Simulation summary

1. gaseous WH2(SiH3)Cp: PBE0-D3(BJ)//ωB97X-D3(BJ) (remark: a ground state's spin is unsure; strong spin-orbit coupling is left out) ES − ET 9.3 kJ/mol